Crystal; Symmetry; Case; Theory; Result
matlockite-type BaBrF; P4/nmm; at 600 K; r2SCAN+rVV10; "intragranular κ_lat along the a axis (grain size 100 nm) 1.3 W/m·K; b-axis lattice thermal conductivity of a single 100 nm grain 1.3 W/m·K; intragrain lattice thermal conductivity along c for a grain size of 100 nm 0.98 W/m·K"
orthorhombic BaP10; Cmc21, orthorhombic; -; DFT (r2SCAN); "per-axis rms displacement of Ba atoms from equilibrium at 0 K 0.047 angstrom; per-axis rms displacement of P atoms from equilibrium at 0 K 0.053 angstrom"